Computed values

NbYBa2O6 in Fm-3m, cubic, temperature: 600, bands: hse06, doping: 21 | r²SCAN's bands fitted to HSE06's (with spin-orbit coupling) | band gap E_g used in the calculation (HSE06 including spin–orbit interaction, overlap counted as negative) 4.48 eV